DFT results

According to PBEsol on HSE06 geometries, nickel replacing titanium (NiTi) in anatase (TiO2) (charge +1, spin 1/2, about Cs symmetry, nucleus: Ti with 6 O at 1.87 to 2.39 Å, 2.39 Å from the atom with the most spin) (remark: a lower, rearranged state exists) has an integrated spin magnetization in the atom's Voronoi volume of -0.007 electrons.
At the HSE06 on r²SCAN geometries level, an O atom (bonded to 1 Ga and 2 Zn; 3.36 Å from the defect) at an O vacancy (charge +2; the missing O was bonded to 1 Ga and 3 Zn; nearest metals Ga at 2.1 Å, Zn at 2.3 Å, Zn at 2.4 Å, Zn at 2.5 Å and Zn at 3.2 Å) in amorphous Ga-Zn oxide (Ga:Zn = 1:2) (remark: such values missed their lab check; a learned potential made the glass) shows a ¹⁷O C_Q of 4.89 MHz.
At the PBEsol level, Al transport along the (10-13)/[1-210] symmetric tilt grain boundary in hexagonal close-packed Ru (remark: the same calculation in r2SCAN missed its lab check) shows an Arrhenius activation energy for diffusion along [1-210], including any point-defect formation term of 3.24 eV, an Arrhenius activation energy for diffusion along [30-3-2], including any point-defect formation term of 4.98 eV, a change in diffusion activation energy from bulk to boundary (direction of lowest activation energy) of -1.80 eV and a Qgb,min − Q_bulk + E_seg of -2.36 eV.
According to r²SCAN ΔSCF on r²SCAN+rVV10 geometries, a surface N atom (bonded to 5 Ti, and to Al of the adsorbate; 0.2 Å above the adsorbate-free surface's top heavy atom; one of 2 alike) beside the adsorbed product of the step AlMe2(OiPr) → AlMe(OiPr)* + Me* on clean TiN(100) slab (coverage 0.86 per nm²) (remark: its lab check passed, but had no case like this; the program warned about the relaxation's electronic state; the product may have lower forms) has a binding energy of the N 1s photoemission line (zero at the Fermi level, calibrated using one measured line) of 396.97 eV, a ΔEB(N 1s) relative to the substrate line of -0.24 eV, a N 1s XPS shift due to initial-state effects, measured from the substrate's own peak of -0.25 eV and a final-state term of ΔEB(N 1s) relative to the substrate peak of 0.01 eV.
At the r²SCAN+rVV10 level, a neutral S atom on As's site in clean InAs(110) surface (1.57 nm² cell) shows an average length of the bonds to the host lattice formed by sulfur in the topmost atomic plane of 2.58 Å, a ⟨d(S–host)⟩ for S in atomic layer 2 of 2.65 Å, a ⟨d(S–host)⟩ for S in atomic layer 3 of 2.67 Å, a mean S-host bond length, fourth atomic layer of 2.65 Å and a mean bond length ⟨d(S–host)⟩ for S at a site in the 6th atomic layer of 2.66 Å.
According to r²SCAN on HSE06 geometries, iron replacing gallium complexed with a beryllium interstitial (Fe_{Ga}–Be_{i}) in GaN (charge +2, spin 5/2, about Cs symmetry, nucleus: Ga with 4 N at 1.93 to 1.95 Å, 3.2 Å from the atom with the most spin) has a CQ(⁶⁹Ga) of -5.56 MHz and an integrated spin magnetization in the atom's Voronoi volume of 0.013 electrons.
According to B3LYP-D4/C-PCM with no outer waters, aqueous [La(C6H5O2)(H2O)8]²⁺ (tricapped trigonal prismatic, singlet, ligand bound by 1 phenolic O, protonated at phenolic O; ligand, in any protonation state: catecholate) has a highest normal-mode frequency (harmonic) of 3842 cm⁻¹.
At the r²SCAN+rVV10 level, the etch step CH2F2(g) → CH2F (on 1 O and 1 Y) + F (on 3 Y) (CH2F2 breaking its C-F bond) on bare bixbyite Y2O3(111) (1.94 nm² cell) shows a ZPE(TS) − ZPE(adsorbed reactant) of -0.12 eV, a transition-state ZPVE relative to that of the separated reactants of -0.08 eV, a ΔZPE for reactant adsorption of 0.04 eV and a change in zero-point energy from the separated reactants to the product of 0.01 eV.
According to r²SCAN on r²SCAN+rVV10 geometries, an N atom (in C4H13N2O3Si; bonded to 2 C and Si) of the adsorbed product of the step O-SiH(NMe2)2* + O3 → O-Si(NMe2)2(OOOH)* (earlier: SiH(NMe2)3 binds at O-H and loses NMe2 as HNMe2) on α-cristobalite SiO2(101) slab with single (Q3) silanols at a coverage of 4.9 nm⁻² (coverage 0.61 per nm²) (remark: the product may have lower forms) has a ground-state q_Bader(N) of -1.60 e, a Bader atomic charge q(N) in the core-hole final state, hole charge counted of -1.34 e and a Bader electron gain ΔN of the adsorbate in response to core ionization (overestimates the transferred charge) of 0.08.
According to r²SCAN, an O atom (bonded to 1 In and 2 Ga; 2.76 Å from the defect) at an O vacancy holding one H (charge +1; as H on metal; the missing O was bonded to 2 In and 2 Ga; nearest metals Ga at 1.8 Å, In at 2.2 Å, Ga at 2.3 Å, In at 2.4 Å and Ga at 3.4 Å) in amorphous oxide of In and Ga in the atomic ratio 2:1 (remark: such values missed their lab check; a learned potential made the glass; the structure isn't a minimum in HSE06) has a ¹⁷O C_Q of 6.25 MHz and a quadrupolar asymmetry parameter ηQ of 0.53.
According to HSE06, the near-interface V_Ga-3H complex at Al2O3 on GaN(0001) (0.8 Å into the GaN from interface 1, the Ga face, (0001), of GaN against Al2O3) (remark: one site in one model; a metastable level; the defect moves or rebonds away from this site; includes a wider rearrangement of the stack; this method missed its lab check) has a Fermi level position above the GaN VBM where the stable charge state changes between +3 and +2 of 1.45 eV.
At the PW6B95-D3(BJ)//ωB97X-D3(BJ) level, the gas-phase ligand exchange Cu(dmap)2 + Al(CH3)3 → Cu(dmap)(CH3) + Al(dmap)(CH3)2 (dmap: 1-dimethylamino-2-propoxide) (remark: not checked against measurements) shows a ΔrH(298 K) of -70.0 kJ mol⁻¹.
At the LC-ωPBE-D3(BJ)/SMD//B3LYP-D4 level, the aqueous reaction HF + [Si(O)(OSiH3)3]⁻ → SiH3(OH) + [Si(O)F(OSiH3)2]⁻ (undissociated molecules at 1 mol/L in pure water, no explicit solvent) (remark: checked against only a few measurements; the continuum hydrates HF too weakly; continuum solvation is poor at so high a charge) shows a free-energy change ΔG from reactants to products at 25 °C of -33.4 kJ mol⁻¹.
According to r²SCAN+rVV10, layered hexagonal (held flat) Al0.75Sc0.25N with Ca on 4.17% of the cation sites and O on 4.17% of the anion sites (stress-free, one quasi-random Al34Sc12Ca2N46O2 cell) has a mean atomic charge of Al from Bader analysis of 2.51 e, a mean atomic charge of Sc from Bader analysis of 1.88 e, a mean atomic charge of Ca from Bader analysis of 1.41 e, a mean atomic charge of N from Bader analysis of -2.33 e and a mean atomic charge of O from Bader analysis of -1.68 e.
According to r²SCAN+rVV10 on rev-vdW-DF2 geometries, an ordered monolayer of the alkyne C10H18 (C-H* + R-C≡CH → C-CH=CHR*, R = octyl) on diamond(111), with one H on each top C atom (remark: this kind of calculation missed its lab check) has a packing density with the lowest energy per molecule among 3.65, 4.56 and 5.21 of 4.56 molecules/nm².
According to r²SCAN on r²SCAN+rVV10 geometries, a C atom (bonded to H and 2 C, and to Ta of the surface) of intact adsorbed Pt(MeCp)Me3 on distorted form of the adsorbate-free c-TaN(100) surface (coverage 0.65 per nm²) (remark: the thin slab distorts; the surface is metastable, as it has a lower form; partly dissociated, with a bond stretched by over 18%) has a ground-state q_Bader(C) of -0.23 e, a Bader atomic charge q(C) in the core-hole final state, hole charge counted of -1.24 e and a Bader electron gain ΔN of the adsorbate in response to core ionization (overestimates the transferred charge) of 0.54.